## CoCp2 adsorbed on Co/Si-terminated CoSi(100)
optB88-vdW//rev-vdW-DF2 results
remark: the same calculation in rev-vdW-DF2 missed its lab check
adsorption energy (negative if bound): -1.42 eV
formation energy (against Co(s), CH4(g) and H2(g)): 10.94 eV

## 1-dimethylamino-2-propanol adsorbed on hydroxylated α-Al2O3(0001), with 15.3 bridging OH per nm², undissociated, 0.73 molecules/nm²
HSE06-D3//r2SCAN+rVV10 results
remark: not checked against measurements
adsorption energy (negative if bound): -1.07 eV